Relaxed structures from a DFT study of Mo at the Σ3 (112)[1-10] symmetric tilt grain boundary (coherent twin) in bcc W

They can include metastable forms and reference structures, such as a clean host or a free molecule. Learned potentials proposed many of the starting structures, and made any amorphous part.

A bicrystal and its third vector (MoW119), relaxed in r2SCAN:
120
Lattice="8.9633 0 0 4.4816 8.2333 0.0008 0 0.0024 26.0693" pbc="T T T"
W 4.483 0.484 0
W 8.965 0.484 0
W 4.483 3.228 0
W 8.964 3.228 0
W 4.483 5.973 0
W 8.965 5.973 0
W 2.242 2.291 1.372
W 6.724 2.291 1.372
W 6.724 5.035 1.372
W 11.205 5.035 1.372
W 6.724 7.779 1.372
W 11.205 7.78 1.372
W 4.483 1.381 2.633
W 8.964 1.381 2.633
W 4.483 4.126 2.634
W 8.964 4.126 2.634
W 4.483 6.87 2.633
W 8.965 6.87 2.633
W 2.242 0.45 3.932
W 6.724 0.45 3.933
W 2.242 3.194 3.933
W 6.724 3.194 3.932
W 6.724 5.939 3.933
W 11.205 5.939 3.932
W 4.483 2.282 5.22
W 8.964 2.282 5.22
W 4.483 5.027 5.22
W 8.964 5.027 5.22
W 4.483 7.771 5.22
W 8.964 7.771 5.22
W 2.242 1.371 6.518
W 6.724 1.371 6.518
W 2.242 4.116 6.517
W 6.724 4.116 6.518
W 6.724 6.861 6.519
W 11.205 6.86 6.518
W 4.482 0.461 7.816
W 8.965 0.461 7.816
W 4.483 3.205 7.816
W 8.965 3.205 7.816
W 4.483 5.95 7.815
W 8.964 5.95 7.815
W 2.242 2.293 9.102
W 6.724 2.293 9.103
W 6.724 5.039 9.103
W 11.205 5.037 9.102
W 6.724 7.784 9.106
W 11.205 7.782 9.103
W 4.482 1.362 10.403
W 8.966 1.362 10.403
W 4.482 4.106 10.401
W 8.965 4.106 10.401
W 4.483 6.85 10.401
W 8.965 6.85 10.401
Mo 2.242 0.454 11.66
W 6.724 0.452 11.661
W 2.242 3.195 11.663
W 6.724 3.198 11.664
W 6.724 5.94 11.663
W 11.205 5.939 11.664
W 4.485 2.263 13.033
W 8.963 2.263 13.033
W 4.483 5.007 13.034
W 8.964 5.007 13.034
W 4.482 7.751 13.034
W 8.965 7.751 13.034
W 2.242 0.458 14.401
W 6.724 0.458 14.405
W 2.242 3.2 14.404
W 6.724 3.202 14.406
W 6.724 5.949 14.403
W 11.205 5.945 14.406
W 4.482 1.367 15.666
W 8.965 1.367 15.666
W 4.483 4.111 15.667
W 8.964 4.111 15.667
W 4.483 6.856 15.665
W 8.965 6.856 15.665
W 2.242 2.298 16.965
W 6.724 2.298 16.966
W 6.724 5.043 16.965
W 11.205 5.043 16.966
W 6.724 7.787 16.964
W 11.205 7.787 16.966
W 4.483 0.466 18.253
W 8.965 0.466 18.253
W 4.483 3.21 18.253
W 8.964 3.21 18.253
W 4.483 5.955 18.253
W 8.965 5.955 18.253
W 2.242 1.376 19.551
W 6.724 1.376 19.551
W 2.242 4.121 19.551
W 6.724 4.121 19.551
W 6.724 6.866 19.551
W 11.205 6.865 19.551
W 4.483 2.287 20.849
W 8.964 2.287 20.849
W 4.483 5.032 20.849
W 8.964 5.032 20.849
W 4.483 7.776 20.849
W 8.964 7.776 20.849
W 2.242 0.455 22.136
W 6.724 0.455 22.136
W 2.242 3.199 22.136
W 6.724 3.199 22.136
W 6.724 5.944 22.136
W 11.205 5.944 22.136
W 4.483 1.386 23.435
W 8.964 1.386 23.435
W 4.483 4.13 23.436
W 8.964 4.13 23.436
W 4.483 6.875 23.436
W 8.964 6.875 23.436
W 2.242 2.296 24.697
W 6.724 2.295 24.697
W 6.724 5.04 24.697
W 11.205 5.04 24.697
W 6.724 7.785 24.697
W 11.205 7.785 24.697

A bicrystal and its third vector (MoW59), relaxed in r2SCAN:
60
Lattice="4.4816 2.7444 0.0004 -4.4816 5.4888 0.0008 0 0.0038 26.0497" pbc="T T T"
W -0.001 0.48 0.001
W -0.001 3.224 0.001
W -0.001 5.968 0.001
W 2.24 2.291 1.372
W -2.241 5.035 1.372
W 2.24 5.035 1.373
W 0 1.382 2.634
W 0 4.126 2.634
W 0 6.871 2.634
W -2.241 3.195 3.931
W 2.241 3.195 3.93
W -2.241 5.94 3.931
W 0 2.284 5.217
W 0.001 5.028 5.217
W 0 7.773 5.218
W -2.24 4.118 6.515
W 2.242 4.118 6.514
W -2.239 6.862 6.516
W 0.003 0.463 7.812
W 0.002 3.208 7.811
W 0.002 5.951 7.813
W 2.244 2.296 9.096
W -2.239 5.041 9.101
W 2.244 5.041 9.098
W 0.004 1.363 10.395
W 0.003 4.107 10.394
W 0.001 6.852 10.395
W -2.239 3.197 11.654
W 2.245 3.2 11.654
Mo -2.237 5.947 11.653
W 0.002 2.272 13.024
W 0.002 5.015 13.026
W 0.006 7.759 13.025
W -2.24 3.209 14.393
W 2.246 3.205 14.394
W -2.237 5.952 14.392
W 0.003 1.371 15.656
W 0.003 4.115 15.654
W 0.001 6.859 15.655
W 2.243 2.302 16.952
W -2.238 5.047 16.951
W 2.244 5.047 16.952
W 0.002 0.469 18.239
W 0.002 3.214 18.24
W 0.002 5.958 18.239
W 2.242 1.38 19.536
W -2.239 4.124 19.536
W 2.242 4.124 19.536
W 0.001 2.291 20.833
W 0.001 5.035 20.833
W 0.001 7.779 20.833
W -2.241 3.202 22.12
W 2.241 3.202 22.12
W -2.241 5.946 22.121
W 0 1.389 23.418
W 0 4.133 23.418
W 0 6.878 23.417
W 2.24 2.297 24.679
W -2.241 5.042 24.678
W 2.24 5.042 24.679

A bicrystal and its third vector (MoW19), relaxed in r2SCAN:
20
Lattice="4.4816 0 -0.0001 0 2.7444 0.0019 -0.0005 0.0183 26.0472" pbc="T T T"
W 0.001 0.485 0.001
W 2.242 2.296 1.372
W 0.001 1.386 2.634
W 2.241 0.455 3.932
W 0.001 2.289 5.219
W 2.241 1.377 6.517
W 0.001 0.467 7.815
W 2.242 2.301 9.101
W 0.001 1.363 10.397
Mo 2.242 0.457 11.652
W 0.001 2.282 13.022
W 2.241 0.485 14.383
W 0 1.393 15.648
W 2.241 2.326 16.946
W 0 0.491 18.235
W 2.241 1.403 19.531
W 0 2.315 20.828
W 2.241 0.481 22.115
W 0 1.412 23.415
W 2.241 2.321 24.676
